Relaxed structures from a DFT study of Mn on Al's site in YAl3N4 (Cm)

They can include metastable forms and reference structures, such as a clean host or a free molecule. Learned potentials proposed many of the starting structures, and made any amorphous part.

A periodic cell (Al26MnN36Y9, charge -2, net moment 4 μB), relaxed in DD-RSH-CAM:
72
Lattice="0 -9.8123 0 9.1326 0 5.0285 -8.6343 -4.9061 5.0669" pbc="T T T"
N 0.128 -8.202 1.283
N 0.179 -4.907 1.322
N 0.127 -1.613 1.283
Al 1.811 -8.191 2.066
Al 1.877 -4.906 2.078
Al 1.811 -1.62 2.065
Al -1.336 -8.193 2.419
Al -1.336 -1.622 2.42
Al 4.466 -9.814 2.505
Al -1.3 -4.908 2.451
N -1.226 -9.813 3.433
N -1.194 -6.576 3.355
N 4.724 -4.908 3.413
N -1.195 -3.241 3.358
N 4.641 -8.152 3.501
N 4.64 -1.664 3.501
N 1.264 -8.183 3.904
N 1.346 -4.903 3.934
N 1.263 -1.627 3.904
N -4.607 -9.813 3.991
N -4.589 -6.541 3.991
N -4.589 -3.272 3.99
N 7.1 -9.812 4.1
Al 0.393 -9.812 4.424
Al 6.331 -4.906 4.443
Al -5.483 -11.458 4.505
Al -5.483 -8.168 4.505
Al 6.277 -8.192 4.493
Al 0.373 -6.509 4.466
Al -5.478 -4.907 4.51
Al 0.373 -3.303 4.468
Al 6.276 -1.621 4.494
Y 3.257 -4.909 5.044
Y 3.131 -11.464 5.074
Y -2.685 -9.815 5.074
Y 3.133 -8.165 5.073
Y -2.622 -6.489 5.064
Y -2.622 -3.327 5.064
N -2.547 -11.468 6.405
N 3.355 -9.815 6.393
N -2.548 -8.161 6.405
N 3.402 -6.534 6.394
N -2.849 -4.909 6.41
N 3.404 -3.284 6.395
N 0.265 -12.881 6.458
N -5.81 -11.459 6.524
N 0.115 -9.813 6.53
N -5.809 -8.167 6.525
N 6.006 -8.174 6.539
N 0.263 -6.745 6.457
N -5.893 -4.906 6.547
N 6.045 -4.907 6.493
N 6.008 -1.639 6.539
Mn -0.824 -4.907 6.99
Al -0.824 -11.44 7.128
Al 5.06 -9.813 7.138
Al -0.824 -8.186 7.128
Al 5.091 -3.271 7.15
Al 5.09 -6.543 7.151
Al -4.03 -11.472 7.517
Al 1.9 -9.815 7.526
Al -4.03 -8.156 7.518
Al 1.914 -6.564 7.493
Al 1.917 -3.253 7.493
N 2.045 -11.443 8.518
N 2.045 -8.186 8.517
N 2.047 -4.909 8.471
N -1.425 -11.456 9.017
N -1.425 -8.168 9.017
Y 0.466 -4.907 10.006
Y 0.51 -11.449 10.084
Y 0.509 -8.178 10.083

A periodic cell (Al26MnN36Y9, charge +3, net moment 1 μB), relaxed in HSE06:
72
Lattice="0 -9.8123 0 9.1326 0 5.0285 -8.6343 -4.9061 5.0669" pbc="T T T"
N 0.168 -8.221 1.256
N 0.166 -4.908 1.298
N 0.167 -1.598 1.256
N 2.83 -9.815 1.585
Al 1.819 -8.171 2.097
Al 1.835 -4.908 2.088
Al 1.819 -1.644 2.096
Al -1.306 -8.229 2.374
Al -1.323 -4.909 2.371
Al -1.306 -1.59 2.374
Al 4.52 -6.525 2.49
Al 4.52 -3.292 2.491
Al 4.494 -9.814 2.578
N -1.316 -6.566 3.337
N -1.318 -3.253 3.337
N -1.194 -9.816 3.397
N 4.649 -8.167 3.479
N 4.636 -4.909 3.504
N 4.649 -1.648 3.48
N 1.208 -4.907 3.932
N -4.692 -13.057 3.995
N -4.556 -9.815 3.992
N 1.224 -8.144 3.967
N -4.691 -6.572 3.997
N 1.221 -1.67 3.966
Al 0.305 -6.519 4.279
Al 0.303 -3.295 4.279
Al 6.27 -8.139 4.424
Al 6.271 -1.675 4.424
Al 0.373 -9.813 4.451
Al 6.285 -4.908 4.451
Al -5.463 -11.337 4.65
Al -5.461 -8.292 4.652
Al -5.434 -4.909 4.769
Y -2.718 -13.06 5.04
Y -2.646 -9.814 5.025
Y -2.716 -6.564 5.043
Y 3.148 -11.477 5.089
Y 3.151 -8.156 5.088
Y 3.117 -4.912 5.106
N -0.396 -6.365 6.348
N -0.397 -3.449 6.345
N -2.682 -11.435 6.385
N 3.372 -9.817 6.384
N -2.683 -8.191 6.385
N 6.096 -8.225 6.426
N 3.557 -6.535 6.387
N -2.701 -4.905 6.442
N 6.129 -4.909 6.444
N 3.557 -3.288 6.385
N 6.097 -1.592 6.427
N 0.053 -9.813 6.537
N -5.838 -11.437 6.58
N -5.838 -8.191 6.582
Al 5.286 -6.555 7.027
Mn -1.031 -4.907 6.989
Al 5.285 -3.264 7.026
Al 5.089 -9.815 7.103
Al -1.016 -11.39 7.159
Al -1.017 -8.235 7.159
Al 1.944 -9.816 7.546
Al 2.749 -6.556 7.978
Al 2.748 -3.264 7.977
N 2.117 -11.429 8.555
N 2.119 -8.206 8.557
N 2.217 -4.91 8.643
N -1.463 -4.907 8.786
N -1.45 -11.449 8.99
N -1.451 -8.177 8.99
Y 0.486 -4.909 9.946
Y 0.512 -11.454 10.052
Y 0.511 -8.175 10.05

A periodic cell (Al26MnN36Y9, charge +2, net moment 2 μB), relaxed in HSE06 with forces of up to 0.25 eV/Å left:
72
Lattice="0 -9.8123 0 9.1326 0 5.0285 -8.6343 -4.9061 5.0669" pbc="T T T"
Y 0.014 -9.814 0.021
N 0.162 -8.182 1.346
N 0.139 -4.908 1.347
N 0.161 -1.636 1.345
Al 1.867 -8.164 2.085
Al 1.857 -4.907 2.065
Al 1.867 -1.651 2.084
Al -1.336 -8.189 2.44
Al -1.361 -4.909 2.427
Al -1.335 -1.629 2.441
N -1.216 -9.815 3.43
N 4.716 -8.176 3.416
N -1.252 -6.55 3.434
N 4.706 -4.906 3.422
N -1.253 -3.271 3.435
N 4.714 -1.636 3.417
N 1.282 -4.907 3.94
N -4.625 -9.813 3.953
N 1.283 -8.166 3.966
N -4.61 -6.54 3.975
N -4.611 -3.274 3.974
N 1.28 -1.647 3.965
Al 0.392 -6.53 4.365
Al 0.391 -3.285 4.366
Al -5.508 -11.441 4.483
Al 0.391 -9.813 4.461
Al -5.507 -8.184 4.484
Al 6.305 -8.124 4.451
Al -5.501 -4.908 4.497
Al 6.31 -4.907 4.463
Al 6.304 -1.689 4.451
Y -2.706 -9.81 5.031
Y 3.22 -8.174 5.044
Y 3.21 -4.91 5.035
Y 3.216 -1.645 5.044
Y -8.619 -11.449 5.072
Y -8.621 -8.181 5.071
Y -2.696 -6.519 5.069
Y -2.697 -3.286 5.068
N -2.569 -11.457 6.372
N 3.35 -9.816 6.37
N -2.57 -8.162 6.372
N 3.359 -6.538 6.386
N 3.359 -3.281 6.385
N -5.815 -11.445 6.519
N 0.094 -9.811 6.52
N -5.815 -8.182 6.52
N 6.035 -8.185 6.46
N -5.769 -4.908 6.531
N -2.412 -4.902 6.52
N 6.021 -4.908 6.488
N 6.037 -1.629 6.46
N 0.06 -6.479 6.577
N 0.062 -3.333 6.573
Al 5.059 -9.814 7.107
Al 5.074 -6.538 7.12
Mn -0.805 -4.905 7.147
Al 5.074 -3.278 7.12
Al -0.898 -11.407 7.17
Al -0.899 -8.215 7.17
Al -4.056 -11.436 7.491
Al 1.89 -9.814 7.502
Al -4.056 -8.189 7.491
Al 1.956 -6.535 7.563
Al -4.071 -4.906 7.57
Al 1.957 -3.281 7.562
N 2.004 -11.45 8.49
N 2.005 -8.179 8.491
N 2.01 -4.908 8.526
N -1.393 -4.907 8.921
N -1.423 -11.437 9.015
N -1.424 -8.188 9.014

A periodic cell (Al26MnN36Y9, charge +3, net moment 1 μB), relaxed in DD-RSH-CAM with forces of up to 0.13 eV/Å left:
72
Lattice="0 -9.8123 0 9.1326 0 5.0285 -8.6343 -4.9061 5.0669" pbc="T T T"
N 0.157 -8.214 1.268
N 0.163 -4.908 1.293
N 0.156 -1.604 1.266
N 2.818 -9.815 1.576
Al 1.821 -8.174 2.092
Al 1.832 -4.907 2.084
Al 1.821 -1.642 2.091
Al -1.319 -8.219 2.386
Al -1.327 -4.91 2.363
Al -1.318 -1.601 2.386
Al 4.506 -9.814 2.564
N -1.324 -6.556 3.332
N -1.325 -3.264 3.332
N -1.21 -9.816 3.401
N 4.641 -8.161 3.487
N 4.66 -4.909 3.476
N 4.638 -1.654 3.487
N 7.056 -9.811 3.902
N 1.233 -8.161 3.937
N 1.213 -4.908 3.924
N 1.229 -1.655 3.936
N -4.721 -13.068 3.991
N -4.549 -9.815 4.009
N -4.721 -6.561 3.992
Al 0.303 -6.541 4.268
Al 0.304 -3.277 4.264
Al 0.375 -9.814 4.423
Al 6.294 -4.906 4.437
Al 6.233 -8.111 4.478
Al 6.232 -1.701 4.474
Al -5.47 -11.335 4.648
Al -5.468 -8.293 4.649
Al -5.464 -4.91 4.768
Y -2.637 -9.812 5.05
Y -2.748 -6.555 5.016
Y -2.75 -3.262 5.015
Y 3.129 -11.48 5.09
Y 3.133 -8.156 5.09
Y 3.129 -4.91 5.077
N -0.243 -6.542 6.236
N -0.255 -3.272 6.237
N -2.639 -11.466 6.387
N 3.373 -9.818 6.387
N -2.643 -8.16 6.388
N 3.533 -6.526 6.383
N -2.704 -4.908 6.433
N 6.116 -4.908 6.438
N 3.532 -3.296 6.382
N 0.069 -9.813 6.542
N 6.075 -8.208 6.463
N 6.074 -1.608 6.463
N -5.828 -11.437 6.574
N -5.829 -8.192 6.575
Al 5.26 -6.541 7.02
Al 5.26 -3.277 7.019
Al 5.078 -9.814 7.119
Mn -0.93 -4.909 7.05
Al -0.967 -11.378 7.158
Al -0.966 -8.242 7.152
Al -4.091 -11.441 7.549
Al 1.954 -9.816 7.551
Al -4.094 -8.189 7.55
Al 2.737 -6.555 7.978
Al 2.737 -3.265 7.978
N 2.119 -11.425 8.558
N 2.121 -8.208 8.558
N 2.168 -4.91 8.64
N -1.447 -11.452 8.992
N -1.448 -8.171 8.988
Y 0.465 -4.907 9.991
Y 0.512 -11.457 10.055
Y 0.511 -8.173 10.052

A periodic cell (Al26MnN36Y9, charge +2, net moment 2 μB), relaxed in DD-RSH-CAM:
72
Lattice="0 -9.8123 0 9.1326 0 5.0285 -8.6343 -4.9061 5.0669" pbc="T T T"
Y 0.005 -9.813 0.044
N 0.159 -8.171 1.346
N 0.135 -4.908 1.342
N 0.158 -1.646 1.344
Al 1.872 -8.169 2.074
Al 1.854 -4.907 2.058
Al 1.871 -1.646 2.072
Al -1.339 -8.183 2.441
Al -1.363 -4.909 2.426
Al -1.338 -1.633 2.442
N -1.218 -9.814 3.422
N 4.696 -8.163 3.432
N -1.255 -6.545 3.434
N 4.703 -4.907 3.429
N -1.256 -3.273 3.434
N 4.693 -1.65 3.433
N 1.287 -8.177 3.941
N 1.276 -4.907 3.929
N 1.284 -1.636 3.939
N -4.622 -9.813 3.96
N 7.151 -9.814 4.008
N -4.633 -6.533 3.976
N -4.634 -3.28 3.976
Al 0.397 -6.549 4.325
Al 0.397 -3.267 4.324
Al 0.388 -9.813 4.436
Al -5.507 -11.435 4.495
Al -5.506 -8.191 4.495
Al 6.273 -8.108 4.477
Al -5.519 -4.908 4.496
Al 6.305 -4.907 4.464
Al 6.272 -1.706 4.477
Y 3.193 -11.455 5.049
Y -2.705 -9.81 5.028
Y 3.197 -8.174 5.049
Y 3.2 -4.909 5.032
Y -8.627 -11.445 5.064
Y -8.628 -8.184 5.063
Y -2.711 -6.524 5.07
Y -2.712 -3.284 5.07
N -2.576 -11.455 6.375
N 3.354 -9.815 6.371
N -2.578 -8.167 6.375
N 3.377 -6.535 6.379
N 3.378 -3.282 6.378
N 0.169 -12.967 6.483
N -5.816 -11.443 6.521
N 0.101 -9.812 6.518
N -5.816 -8.184 6.52
N 6.03 -8.177 6.483
N 0.166 -6.659 6.485
N -5.776 -4.909 6.525
N -2.448 -4.905 6.515
N 6.023 -4.907 6.493
N 6.031 -1.637 6.483
Al 5.055 -9.813 7.117
Al 5.077 -6.535 7.127
Al 5.076 -3.281 7.127
Al -0.904 -11.382 7.158
Al -0.906 -8.242 7.159
Mn -0.707 -4.907 7.184
Al -4.057 -11.437 7.5
Al 1.903 -9.814 7.506
Al -4.058 -8.189 7.5
Al 2.003 -6.562 7.57
Al -4.043 -4.906 7.578
Al 2.003 -3.252 7.569
N 2.019 -11.438 8.502
N 2.019 -8.189 8.502
N 1.965 -4.907 8.496
N -1.429 -11.437 9.01
N -1.43 -8.188 9.01

A periodic cell (Al26MnN36Y9, charge +4), relaxed in r2SCAN with forces of up to 0.59 eV/Å left:
72
Lattice="0 -9.8123 0 9.1326 0 5.0285 -8.6343 -4.9061 5.0669" pbc="T T T"
N 0.165 -8.229 1.248
N 0.164 -1.586 1.248
N 0.176 -4.907 1.316
N 2.814 -9.814 1.577
Al 1.813 -8.166 2.087
Al 1.851 -4.906 2.089
Al 1.813 -1.647 2.087
Al -1.307 -8.229 2.369
Al -1.324 -4.908 2.37
Al -1.306 -1.588 2.37
Al 4.443 -9.813 2.572
N -1.314 -6.569 3.33
N -1.313 -3.249 3.33
N -1.193 -9.815 3.388
N 4.679 -8.18 3.467
N 4.655 -4.908 3.481
N 4.68 -1.633 3.467
N 1.209 -4.906 3.934
N -4.694 -13.06 3.985
N -4.553 -9.814 3.987
N 1.223 -8.144 3.956
N -4.693 -6.569 3.986
N 1.221 -1.667 3.956
Al 0.312 -6.519 4.261
Al 0.313 -3.294 4.264
Al 0.376 -9.812 4.442
Al 6.263 -8.085 4.461
Al 6.293 -4.907 4.455
Al 6.264 -1.727 4.461
Al -5.46 -11.339 4.637
Al -5.458 -8.289 4.639
Al -5.436 -4.908 4.757
Y -2.718 -13.065 5.029
Y -2.635 -9.81 5.019
Y -2.717 -6.554 5.032
Y 3.154 -8.15 5.081
Y 3.131 -4.91 5.093
Y 3.153 -1.671 5.081
N -0.421 -3.472 6.346
N -2.655 -11.439 6.387
N 3.377 -9.816 6.377
N -2.656 -8.181 6.389
N 6.096 -8.223 6.422
N 3.558 -6.534 6.383
N -0.425 -6.335 6.353
N 6.132 -4.908 6.441
N 3.558 -3.287 6.381
N 6.096 -1.593 6.423
N 0.076 -9.81 6.532
N -2.727 -4.901 6.451
N -5.827 -11.44 6.576
N -5.827 -8.186 6.579
Al 5.28 -6.547 7.037
Mn -1.098 -4.901 7.025
Al 5.28 -3.271 7.036
Al 5.087 -9.814 7.104
Al -0.991 -11.377 7.163
Al -0.992 -8.244 7.165
Al -4.104 -11.431 7.543
Al 1.943 -9.816 7.536
Al -4.105 -8.195 7.545
Al 2.735 -6.558 7.968
Al 2.735 -3.264 7.966
N 2.119 -11.426 8.541
N 2.122 -8.209 8.545
N 2.205 -4.911 8.634
N -1.474 -4.906 8.73
N -1.437 -11.443 8.993
N -1.438 -8.182 8.993
Y 0.475 -4.907 9.938
Y 0.527 -11.45 10.055
Y 0.526 -8.176 10.054
